{"compound": "ScAl2N3", "space_group": "P-6m2", "system": "neutral Al vacancy (site 3 of 3), 48-atom cell, from the pure elements", "method": "HSE06", "remark": "doubtful: it includes the strain energy of another functional's geometry", "defect formation energy [eV]": 8.43}
{"compound": "BiAg14Au", "space_group": "Amm2", "system": "V_Ag^{0} center (site 3 of 7), 32-atom host supercell, chemical potentials taken from the elemental phases", "method": "SevenNet-l3i5 (machine-learned potential)", "defect formation energy [eV]": 0.53}
{"compound": "CuLa6Se5", "space_group": "C2/m", "system": "V_Se^{0} center (site 3 of 3), 36-atom host supercell, chemical potentials taken from the elemental phases", "method": "HSE06", "remark": "doubtful: it includes the strain energy of another functional's geometry", "defect formation energy [eV]": 4.94}
{"compound": "ZnCaBaSb2", "space_group": "Cmc21", "system": "V_Sb^{0} center (8-fold site), 30-atom host supercell, chemical potentials taken from the elemental phases", "method": "r2SCAN+SOC", "remark": "doubtful: it includes the strain energy of another functional's geometry", "defect formation energy [eV]": 3.24}
{"compound": "TiZr4Hf2N7", "space_group": "Cm", "system": "V_Zr^{0} center (site 4 of 4), 42-atom host supercell, chemical potentials taken from the elemental phases", "method": "vdW-DF-cx", "remark": "doubtful: it includes the strain energy of another functional's geometry", "defect formation energy [eV]": 3.43}
{"compound": "Ga8N3P3Sb2", "space_group": "Pm", "system": "Li_i^{0} center, 32-atom host supercell, chemical potentials taken from the elemental phases", "method": "PBEsol", "defect formation energy [eV]": -0.80}
{"compound": "SnSr2I6", "space_group": "R-3m", "system": "Sn_i^{0} center, 36-atom host supercell, chemical potentials taken from the elemental phases", "method": "PET-OMat-S+D3(BJ) (machine-learned potential)", "defect formation energy [eV]": 2.44}
{"compound": "AlTi3CN MAX phase", "space_group": "P-3m1", "system": "Ti_Al^{0} center, 48-atom host supercell, chemical potentials taken from the elemental phases", "method": "r2SCAN", "defect formation energy [eV]": 0.97}
{"compound": "Zn3Cd4S6Se", "space_group": "R3m", "system": "V_S^{0} center (site 6 of 6), 42-atom host supercell, chemical potentials taken from the elemental phases", "method": "PET-OMat-S (machine-learned potential)", "defect formation energy [eV]": 2.55}
{"compound": "SnPtNb14", "space_group": "Cmmm", "system": "Sn_Nb^{0} center (site 5 of 6), 32-atom host supercell, chemical potentials taken from the elemental phases", "method": "HSE06", "remark": "doubtful: it includes the strain energy of another functional's geometry", "defect formation energy [eV]": -0.43}
{"compound": "LaPtBi (lanthanum platinum bismuthide)", "space_group": "P63mc", "system": "V_Pt^{0} center, 54-atom host supercell, chemical potentials taken from the elemental phases", "method": "PBEsol", "defect formation energy [eV]": 1.13}
{"compound": "wurtz-stannite CdLi2GeS4", "system": "V_Cd^{0} center, 32-atom host supercell, chemical potentials taken from the elemental phases", "method": "PBEsol", "defect formation energy [eV]": 4.31}
{"compound": "Ta3WS7Se", "space_group": "Cm", "system": "neutral N interstitial, 36-atom cell, from the pure elements", "method": "r2SCAN", "remark": "doubtful: it includes the strain energy of another functional's geometry", "defect formation energy [eV]": 1.58}
{"compound": "Al4NAs3", "space_group": "C2", "system": "neutral Al interstitial, 48-atom cell, from the pure elements", "method": "HSE06", "remark": "doubtful: it includes the strain energy of another functional's geometry", "defect formation energy [eV]": 0.03}
{"compound": "ordered Ga0.4Al0.6As", "space_group": "C2", "system": "As_Al^{0} center (site 2 of 2), 40-atom host supercell, chemical potentials taken from the elemental phases", "method": "PBEsol", "defect formation energy [eV]": 2.26}
{"compound": "Hf2Fe3Sn", "space_group": "P63/mmc", "system": "neutral Fe vacancy, 36-atom cell, from the pure elements", "method": "r2SCAN+rVV10", "remark": "doubtful: it includes the strain energy of another functional's geometry", "defect formation energy [eV]": 2.43}